Relaxed structures from a DFT study of Mo substituting for Si at the coherent interface of C54 TiSi2(001) with O-terminated α-quartz SiO2(0001)

They can include metastable forms and reference structures, such as a clean host or a free molecule. Learned potentials proposed many of the starting structures, and made any amorphous part.

A slab (MoO36Si52Ti19, net moment 0.8 μB), relaxed in r2SCAN with the first 18 atoms held:
108
Lattice="7.1153 4.1324 0 -7.1577 4.1324 0 0 0 37.04" pbc="T T F"
Si -4.676 4.954 15.169
Si 0.068 4.98 15.175
Si 4.831 4.99 15.181
O -5.15 3.595 15.866
O -0.385 3.609 15.864
O 4.371 3.619 15.863
O 2.377 1.972 16.343
O -2.396 1.996 16.363
O -0.05 6.122 16.351
Ti -0.74 3.095 17.642
Ti 4.021 3.1 17.641
Ti 1.616 7.224 17.646
Si -3.191 1.908 17.869
Si 1.578 1.91 17.852
Si -0.834 6.043 17.862
Si -0.539 0.388 18.054
Si -2.941 4.523 18.057
Si 1.821 4.516 18.051
O -0.46 1.628 6.486
O -2.864 5.768 6.492
O 1.909 5.768 6.487
O -0.681 2.889 7.47
O 4.078 2.896 7.478
O 1.686 7.028 7.472
Si -0.056 1.504 8.046
Si 2.308 5.641 8.048
Si -2.457 5.641 8.051
O 1.452 1.463 8.557
O -0.948 5.595 8.558
O 3.813 5.598 8.565
O -0.906 0.634 9.108
O -3.309 4.774 9.113
O 1.452 4.771 9.105
Si -4.787 4.984 9.725
Si -0.024 4.98 9.721
Si 4.735 4.978 9.727
O -5.323 3.572 10.293
O -0.555 3.565 10.285
O 4.198 3.567 10.295
O -2.349 1.848 10.999
O 2.393 1.858 10.995
O 0.001 5.982 10.995
Si -1.419 3.038 11.552
Si 3.328 3.042 11.558
Si 0.926 7.174 11.556
O 0.026 0.053 12.187
O -2.357 4.189 12.174
O 2.396 4.194 12.189
O -0.423 2.545 12.727
O 4.317 2.538 12.734
O 1.923 6.68 12.73
Si 0.103 1.162 13.362
Si -2.299 5.29 13.356
Si 2.457 5.301 13.365
O 1.61 1.321 13.903
O -0.797 5.473 13.904
O 3.96 5.484 13.914
O -3.163 4.828 14.64
O 1.584 4.859 14.649
O -0.771 0.734 14.651
Si 0.421 2.505 20.05
Ti -4.344 5.245 20.006
Ti 0.415 5.248 20.002
Ti 5.174 5.243 20.008
Si -4.336 2.512 20.064
Si -1.963 3.817 20.087
Si 2.798 3.824 20.087
Si -1.976 6.645 20.061
Si 0.397 7.951 20.084
Ti 0.443 1.108 22.196
Si -1.914 2.486 22.195
Si 2.856 2.492 22.191
Si 5.147 3.849 22.186
Si -4.379 3.851 22.186
Si 0.385 3.854 22.165
Ti -1.966 5.237 22.203
Ti 2.79 5.243 22.207
Si 0.439 6.629 22.205
Si -0.777 1.763 24.329
Ti -3.149 3.169 24.323
Ti 1.612 3.177 24.293
Si -0.737 4.561 24.303
Si 4.022 4.584 24.332
Si -3.189 5.902 24.336
Si 1.574 5.945 24.344
Ti -0.786 7.308 24.348
Si -5.504 4.601 24.359
Ti -0.725 3.154 26.426
Si 1.61 4.547 26.418
Si 1.709 1.85 26.452
Ti -5.538 3.235 26.527
Ti 4.072 3.164 26.461
Si -3.117 4.519 26.487
Si 6.348 4.573 26.486
Si -0.755 5.895 26.477
Si 3.902 5.923 26.486
Si 2.681 3.795 28.442
Mo 0.291 1.642 28.478
Si -1.88 3.895 28.629
Ti 0.403 4.958 28.644
Si -1.863 6.411 28.565
Si 2.609 6.386 28.611
Ti -4.274 5.122 28.711
Ti 5.006 5.064 28.686
Si 0.324 7.524 29.016
Si 1.685 2.91 30.297
Si -3.23 3.053 30.364
Ti -0.753 2.829 30.657

A slab (MoO36Si52Ti19, net moment 0.7 μB), relaxed in r2SCAN with the first 18 atoms held:
108
Lattice="7.1153 4.1324 0 -7.1577 4.1324 0 0 0 37.04" pbc="T T F"
Si -4.676 4.954 15.169
Si 0.068 4.98 15.175
Si 4.831 4.99 15.181
O -5.15 3.595 15.866
O -0.385 3.609 15.864
O 4.371 3.619 15.863
O 2.377 1.972 16.343
O -2.396 1.996 16.363
O -0.05 6.122 16.351
Ti -0.74 3.095 17.642
Ti 4.021 3.1 17.641
Ti 1.616 7.224 17.646
Si -3.191 1.908 17.869
Si 1.578 1.91 17.852
Si -0.834 6.043 17.862
Si -0.539 0.388 18.054
Si -2.941 4.523 18.057
Si 1.821 4.516 18.051
O -0.459 1.627 6.486
O -2.864 5.767 6.492
O 1.909 5.769 6.487
O -0.68 2.889 7.469
O 4.08 2.896 7.476
O 1.686 7.029 7.473
Si -0.055 1.504 8.046
Si 2.308 5.642 8.048
Si -2.456 5.641 8.05
O 1.453 1.465 8.558
O -0.947 5.593 8.556
O 3.815 5.598 8.563
O -0.905 0.633 9.107
O -3.308 4.774 9.114
O 1.453 4.772 9.105
Si -4.786 4.985 9.726
Si -0.023 4.981 9.721
Si 4.736 4.978 9.726
O -5.322 3.572 10.293
O -0.553 3.565 10.285
O 4.198 3.567 10.294
O -2.348 1.848 10.998
O 2.395 1.858 10.996
O 0.001 5.983 10.993
Si -1.418 3.039 11.551
Si 3.328 3.042 11.558
Si 0.926 7.174 11.555
O 0.027 0.054 12.185
O -2.357 4.191 12.172
O 2.397 4.195 12.188
O -0.423 2.546 12.727
O 4.317 2.54 12.734
O 1.921 6.68 12.73
Si 0.103 1.163 13.361
Si -2.299 5.29 13.355
Si 2.457 5.301 13.365
O 1.61 1.321 13.903
O -0.797 5.473 13.904
O 3.959 5.485 13.914
O -3.164 4.827 14.639
O 1.584 4.858 14.649
O -0.771 0.734 14.651
Ti -4.346 5.244 20.005
Ti 0.411 5.245 20.003
Ti 5.172 5.239 20.006
Si 0.427 2.51 20.053
Si -1.96 3.818 20.083
Si 2.792 3.818 20.093
Si -1.981 6.643 20.058
Si 2.775 6.633 20.063
Si 0.392 7.947 20.087
Ti 0.439 1.11 22.198
Si -1.914 2.485 22.183
Si 2.843 2.491 22.205
Si -4.387 3.847 22.175
Si 5.147 3.85 22.189
Si 0.38 3.851 22.17
Ti -1.979 5.245 22.198
Ti 2.787 5.242 22.217
Si 0.442 6.626 22.211
Si -0.802 1.748 24.288
Ti -3.147 3.178 24.297
Ti 1.597 3.172 24.322
Si 3.997 4.532 24.344
Si -5.502 4.567 24.345
Si -0.754 4.601 24.31
Si -3.201 5.887 24.365
Si 1.552 5.914 24.359
Ti -0.802 7.287 24.361
Ti -0.85 3.189 26.343
Si 3.918 5.93 26.414
Si -0.722 0.427 26.46
Si 1.602 1.825 26.483
Ti 4.007 3.128 26.527
Si -3.227 4.519 26.468
Si 1.669 4.567 26.484
Si -0.774 5.875 26.53
Ti 1.548 7.319 26.537
Si 0.294 2.662 28.441
Ti -1.903 1.297 28.493
Mo -1.879 4.598 28.541
Si -4.123 2.554 28.588
Si 2.912 4.046 28.623
Si -6.78 4.009 28.691
Ti -4.447 5.378 28.71
Ti 0.562 5.386 28.705
Si -1.932 7.017 29.029
Si 1.551 3.271 30.345
Si -2.64 3.055 30.37
Ti -0.366 1.584 30.53

A slab (MoO36Si52Ti19, net moment 0.8 μB), relaxed in r2SCAN with the first 18 atoms held:
108
Lattice="7.1153 4.1324 0 -7.1577 4.1324 0 0 0 37.04" pbc="T T F"
Si -4.676 4.954 15.169
Si 0.068 4.98 15.175
Si 4.831 4.99 15.181
O -5.15 3.595 15.866
O -0.385 3.609 15.864
O 4.371 3.619 15.863
O 2.377 1.972 16.343
O -2.396 1.996 16.363
O -0.05 6.122 16.351
Ti -0.74 3.095 17.642
Ti 4.021 3.1 17.641
Ti 1.616 7.224 17.646
Si -3.191 1.908 17.869
Si 1.578 1.91 17.852
Si -0.834 6.043 17.862
Si -0.539 0.388 18.054
Si -2.941 4.523 18.057
Si 1.821 4.516 18.051
O -0.459 1.626 6.483
O -2.864 5.765 6.489
O 1.907 5.771 6.485
O -0.681 2.887 7.467
O 4.08 2.895 7.473
O 1.685 7.029 7.471
Si -0.056 1.503 8.043
Si -2.457 5.639 8.048
Si 2.307 5.642 8.045
O 1.452 1.464 8.556
O -0.948 5.592 8.554
O 3.814 5.596 8.56
O -0.906 0.631 9.104
O -3.309 4.773 9.111
O 1.452 4.772 9.103
Si -4.787 4.984 9.724
Si -0.024 4.98 9.719
Si 4.735 4.978 9.724
O -5.323 3.572 10.291
O -0.554 3.564 10.283
O 4.197 3.567 10.292
O -2.349 1.848 10.995
O 2.394 1.856 10.994
O 0 5.982 10.991
Si -1.418 3.037 11.549
Si 3.328 3.041 11.556
Si 0.926 7.172 11.554
O 0.027 0.051 12.187
O -2.356 4.188 12.173
O 2.397 4.192 12.188
O -0.422 2.544 12.724
O 4.318 2.537 12.731
O 1.922 6.678 12.727
Si 0.103 1.161 13.361
Si -2.298 5.289 13.354
Si 2.457 5.3 13.364
O 1.61 1.321 13.903
O -0.797 5.471 13.903
O 3.959 5.484 13.914
O -3.164 4.827 14.638
O 1.584 4.858 14.649
O -0.771 0.734 14.65
Ti -4.347 5.244 20.009
Ti 0.413 5.24 19.998
Ti 5.169 5.245 20.001
Si -4.337 2.504 20.062
Si 0.421 2.503 20.054
Si -1.96 3.824 20.087
Si 2.793 3.821 20.093
Si -1.977 6.644 20.06
Si 0.392 7.944 20.081
Ti 0.437 1.099 22.193
Si -1.929 2.494 22.188
Si 2.841 2.492 22.212
Si -4.375 3.847 22.19
Si 0.389 3.844 22.174
Si 5.123 3.862 22.167
Ti -1.969 5.249 22.21
Ti 2.781 5.247 22.217
Si 0.46 6.618 22.19
Si -0.792 1.779 24.273
Ti -3.16 3.181 24.35
Ti 1.604 3.164 24.343
Si -0.732 4.578 24.31
Si -3.214 5.901 24.347
Ti -0.801 7.276 24.271
Si -5.525 4.528 24.357
Si 3.984 4.588 24.354
Si 1.567 5.909 24.41
Si -0.69 0.424 26.278
Ti -0.826 3.191 26.401
Si 1.642 1.748 26.474
Ti 3.969 3.201 26.466
Si 1.564 4.516 26.507
Si -3.15 4.569 26.531
Si -0.811 5.931 26.465
Si 3.968 5.935 26.513
Ti 1.573 7.3 26.644
Ti -1.579 1.197 28.42
Si 0.594 2.676 28.399
Si -1.898 6.679 28.544
Si -1.955 3.97 28.601
Mo 2.959 4.783 28.59
Ti 0.335 5.277 28.709
Ti -4.301 5.479 28.681
Si -4.868 2.96 29.164
Si 0.075 7.833 29.453
Si -2.851 2.442 30.268
Si 1.755 3.392 30.3
Ti -0.286 1.941 30.614
